## a-In-Zn-O (cation ratio In:Zn = 2:1), In atom (with a share of the trapped electrons; neighbours O at 2.09, 2.15, 2.21 and 2.34 Å; nearest metal Zn at 2.93 Å; 2.01 Å from the defect) at an O vacancy (charge 0; the missing O was bonded to 4 In; nearest metals In at 2.0 Å, In at 2.0 Å, In at 2.5 Å, In at 2.6 Å and In at 3.3 Å)
r2SCAN ΔSCF results
remark: not checked against measurements; a learned potential made the glass; it may ionize in a larger cell; includes a lasting rearrangement of the glass
core-level In 3d binding-energy shift (relative to its element's mean in the defect-free film): -0.70 eV

## gas-phase dissociation Se(OH)(OtBu)⁺ → Se(OtBu)⁺ + OH
ωB97M-V//ωB97X-D3(BJ) results
remark: not checked against measurements
dissociation energy at 0 K: 2.98 eV

## h-boron nitride, C$_{\mathrm{N}}$-Be$_{\mathrm{B}}$, at the measured lattice, charge 0, spin 1, about C2v symmetry, nucleus: B with 3 N at 1.42 to 1.47 Å, 4.02 Å from the atom with the most spin, mean of 2 alike
PBEsol on HSE06 geometries results
remark: the ground state is unsure
isotropic ¹¹B hyperfine coupling a: 3.87 MHz
axial ¹¹B hyperfine coupling b (A∥ = a + 2b): 1.09 MHz
quadrupole coupling eQVzz/h of ¹¹B: 3.39 MHz
net spin on the atom (in its Voronoi cell): 0.011 electrons

## α-cristobalite SiO2(101) with 4.9 single silanols per nm², reaction O-Ni(acac)* + H2S → O-Ni(SH)* + Hacac (co-reactant's ligand exchange; following O-H* + Ni(acac)2 → O-Ni(acac)* + Hacac; the grafted Ni is bonded to one O and one OH of the surface), 1.63 nm² cell
transition-state theory on rev-vdW-DF2//r2SCAN+rVV10 results
remark: r2SCAN+rVV10 missed its lab check on barriers; the products lie above the transition state
log10 of the rate of crossing the barrier in s⁻¹ (from the gas at 1 Torr, per free site, 200 °C): 4.4
log10 of the rate of crossing the barrier in s⁻¹ (from the gas at 1 Torr, per free site, 300 °C): 4.0
log10 of the rate of crossing the barrier in s⁻¹ (from the gas at 1 Torr, per free site, 400 °C): 3.7
log10 of the rate constant of crossing the barrier in s⁻¹ (from the adsorbed state, 100 °C): 10.5
log10 of the rate constant of crossing the barrier in s⁻¹ (from the adsorbed state, 200 °C): 10.9
log10 of the rate constant of crossing the barrier in s⁻¹ (from the adsorbed state, 300 °C): 11.1

## uncovered (111) face of iridium, In atom (bonded to 3 Cl, and to Ir of the surface) of intact adsorbed InCl3, adsorbed at a surface density of 0.98 × 10¹⁴ per cm²
r2SCAN ΔSCF on r2SCAN+rVV10 geometries results
remark: not checked against measurements; at best metastable, as a reacted form is lower
core-level In 3d5/2 binding-energy shift (relative to In bonded to 3 Cl in gaseous InCl3, after adding the adsorbate-free surface's work function): -3.65 eV
initial-state part of the In 3d5/2 shift (relative to In bonded to 3 Cl in gaseous InCl3, after adding the adsorbate-free surface's work function): -0.90 eV
final-state (screening) part of the In 3d5/2 shift (relative to In bonded to 3 Cl in gaseous InCl3, after adding the adsorbate-free surface's work function): -2.75 eV

## [FeI$_2$(H$_2$O)$_4$]+ in aqueous media, octahedral sextet, five unpaired electrons
B3LYP-D4/C-PCM with 12 explicit outer waters results
mean bond length from Fe to I: 2.748 Å
mean bond length from Fe to water: 2.089 Å
number of hydrogen bonds donated to the outer waters: 7
number of hydrogen bonds accepted from the outer waters: 5

## polar orthorhombic HfO$_2$ whose cation sites are 3.12% Al and 3.12% Y, with 1.56% of the O sites vacant to compensate, stress-free, one Hf$_{30}$AlYO$_{63}$ SQS, monodomain, 1 = long axis, 3 = polarization direction with fluorite as the nonpolar reference
LDA results
remark: not checked against measurements
elastic constant C11: 384 GPa
elastic constant C22: 400 GPa
elastic constant C33: 395 GPa
elastic constant C23: 136 GPa
elastic constant C13: 122 GPa
elastic constant C12: 155 GPa

## bare cubic TaN(100), distorted, surface N atom (bonded to 5 Ta, and to Ta of the adsorbate; 0.6 Å below the adsorbate-free surface's top heavy atom) beside intact adsorbed TaCl5, coverage 0.65 per nm²
r2SCAN on r2SCAN+rVV10 geometries results
remark: the thin slab distorts; the surface is metastable, as it has a lower form
Bader charge of N (ground state): -1.79 e
Bader charge of N (with the core hole, counting its charge): -1.48 e

## perovskite SrZrO3 with 1 Zr for Sr and 1 Sr vacancy in 8 formula units, lowest arrangement found, stress-free, space group Pmm2, pseudocubic axes a ≤ b ≤ c
LDA results
remark: not checked against measurements
lattice constant a: 3.993 Å
lattice constant b: 4.035 Å
lattice constant c: 4.060 Å
volume per formula unit: 65.42 Å³
mean bond angle at the anions that join octahedra: 151.9 degrees

## In-Ga-Zn oxide (amorphous, 2:3:1 metal atomic ratio), O atom (bonded to 1 In and 2 Ga; 2.70 Å from the defect) at an O vacancy with one H 2.0 Å away (charge -1; as H on metal; the missing O was bonded to 1 In and 2 Ga; the metals nearest to the vacant site are In at 1.5 Å, Ga at 2.0 Å, Ga at 2.6 Å, Zn at 3.3 Å and Ga at 3.4 Å)
LAK on r2SCAN geometries results
remark: such values missed their lab check; a learned potential made the glass; it may ionize in a larger cell; metals trap two of the electrons, and in HSE06 such forms are almost never as stable as charge +1; the sign means little, as η is near 1
quadrupole coupling C_Q of ¹⁷O: 2.95 MHz

## IGZO [P2/m], F$_{\mathrm{i}}$-Li$_{\mathrm{Zn}}$, no cation disorder, net spin moment per supercell 4 μB in charge state +2 and 3 μB in charge state +1
DD-r2SCAN results
remark: the same atoms are lower as another defect
mass-weighted displacement ΔQ between the charge states (+2/+1): 3.72 amu^½ Å
largest displacement of an atom between the charge states (+2/+1): 0.28 Å

## β-Ga2O3 [C2/m], Si on O's site, threefold (two tetrahedral Ga neighbors) O site, neutral, Si relaxed off the site, 1e20 defects/cm³, averaged over directions
HSE06 (partly with r2SCAN force constants) + T-matrix and Boltzmann transport results
remark: the same calculation in r2SCAN missed its lab check
lattice thermal conductivity at 300 K (with only the defect's mass change): 16.1 W/(m K)
lattice thermal conductivity at 300 K (with only the defect's force-constant change): 13.0 W/(m K)

## the aqueous cleavage of the Ti-N bond of TiF3-NHTi(OH)3 (a cluster model of the oxidised surface of a nitride of Ti) by H2O2 (keeping its O-O bond), 3 further explicit waters, etchant at 1 mol/L, a path on which the metal first binds the new group
PBE0-D3(BJ)/SMD//B3LYP-D4 results
remark: this method missed its lab check; includes the metal's uptake of water; the metal may hold too few waters; forms with a further bridge, which can be much lower, were left out
Gibbs energy of the third intermediate relative to the separated reactants (with the bond whole and a new group other than water on the metal, 25 °C): -89.4 kJ/mol
Gibbs energy of the fourth transition state relative to the separated reactants (Ti-N breaks, 25 °C): -64.9 kJ/mol
Gibbs energy of the product complex relative to the separated reactants (25 °C): -156.4 kJ/mol

## niobium disilicide [P6$_2$22], Re impurity, rich limits from the elemental reference phases or the onset of spontaneous vacancy formation, neglecting secondary compound phases
r2SCAN results
remark: not checked against measurements
equilibrium activation energy of diffusion as an interstitial, from its most stable site (Nb-rich): 4.37 eV
equilibrium activation energy of diffusion as an interstitial, from its most stable site (Si-rich): 5.98 eV

## first intermediate in the aqueous cleavage of the Si-Si bond of SiH3-SiH3 (a cluster model of silicon) by F⁻, 6 further explicit waters, etchant at 1 mol/L, associative path; at this point: adduct
B3LYP-D4/C-PCM results
Si-Si distance (bond to the leaving group): 2.353 Å
Si-F distance (new bond): 1.945 Å
angle between the new bond and the bond to the leaving group: 84 degrees

## rhenium [P6$_3$/mmc], unsupported (0001) film with a thickness of 0.45 nm, made, 2-layer slab
r2SCAN results
remark: this method missed its lab check on elements' work functions
work function: 4.75 eV

## amorphous HfO$_2$ on single-layer MoS$_2$, S atom (bonded to 3 Mo at 2.35 to 2.37 Å; 3.1 Å from the defect's centre; 1.5 Å into the monolayer MoS2 from the other interface) at an S vacancy (charge -1; spin moment 1 μB; 1.5 Å into the monolayer MoS2 from the interface) in a stack
PBEsol ΔSCF on HSE06+D3(BJ) geometries results
remark: atoms' shifts narrowly missed their lab check; one small model of the interface; the mean of any spin-split line
core-level S 2p binding-energy shift (relative to the mean line inside the monolayer MoS2 without the defect): -0.54 eV

## isolated GaN(0001) slab of 10 cation planes built from the P6_3mc wurtzite phase, 2×2 cell, adsorbates: OH⁻ (positive face) and H⁺ (negative face), coverage 3 per 35 Å² on each face
r2SCAN+rVV10 results
remark: not checked against measurements
mean bond length of NH bound to 3 cations (at the polarization's positive face): 2.05 Å
mean Bader charge of NH bound to 3 cations (at the polarization's positive face): -1.05 e
mean bond length of NH2 bound to 2 cations (at the polarization's positive face): 2.06 Å
mean Bader charge of NH2 bound to 2 cations (at the polarization's positive face): -0.54 e

## N/AlN(0001) (top Al atoms 3/4 OH, 1/4 H$_2$O), coverage 1.00 per nm², reacted: NH (with H from the surface, on O)
r2SCAN+rVV10 results
remark: not checked against measurements; the slab has an unscreened polarization field; the surface is metastable, as it has a lower form; other products may be lower
reactive adsorption energy from the gas (negative if exothermic): -1.80 eV

## niobium phosphide [I4$_1$md], unsupported (100) film with a thickness of 0.67 nm, made, 4 layers of atoms, upper face decorated with ordered hydrogen adatoms at an areal density of 2.6 nm⁻²
r2SCAN results
height of H above the film's highest atom: 0.67 Å
shortest distance from adsorbed H to Nb: 2.03 Å

## bare monoclinic HfO2(001), surface Hf atom (bonded to 4 O, and to 3 F of the adsorbate; 0.8 Å below the adsorbate-free surface's top heavy atom) beside reacted MoF6 (split into F4Mo (on Hf and O) and 2 × F (on Hf)), coverage 0.95 per nm²
HSE06 ΔSCF on r2SCAN+rVV10 geometries results
remark: its lab check passed, but had no case like this; the surface is metastable, as it has a lower form; other products may be lower; less sure for a transition metal in a compound
core-level Hf 4f7/2 binding-energy shift (relative to the substrate's own line): 0.32 eV

## AlEt3 adsorbed on bare GaAs(110), coverage 0.74 per nm², intact
r2SCAN+rVV10 results
remark: this method missed its lab check; partly dissociated, with a bond stretched by over 18%; counts from the monomer, though the vapour can be largely dimers
adsorption energy (negative if bound): -1.60 eV

## 3C-silicon carbide, Cu$_{\mathrm{i}}$ defect, defect charge of +1
r2SCAN + T-matrix results
remark: not checked against measurements; the defect's scattering is probably a little low; a charged defect's resonance can depend on the cell's size
lowest resonant phonon-scattering frequency (sharp or broad, from the scattering phase shifts): 4.8 THz

## a Ga dangling bond (backed by three N) near the interface of SiO2 on the polar faces of Al0.25Ga0.75N, 0.6 Å into the Al0.25Ga0.75N from interface 1, the metal face, (0001), of Al0.25Ga0.75N against SiO2, total charge 0, reaction: among the atoms of Ga-H + HF, a step that breaks Ga-H and O-H and forms Al-F, Ga-O, Ga-O and H-H
r2SCAN+rVV10 + transition-state theory with a kT/h prefactor results
remark: one path at one site in one model; a more direct path may be much lower; may include a change elsewhere in the stack; more than one step, with one saddle converged; not checked against measurements
log10 of the zero-point-corrected forward rate per second (at 125 °C): 4.0
log10 of the zero-point-corrected forward rate per second (at 400 °C): 7.9
log10 of the zero-point-corrected reverse rate per second (at 125 °C): 9.0
log10 of the zero-point-corrected reverse rate per second (at 400 °C): 10.8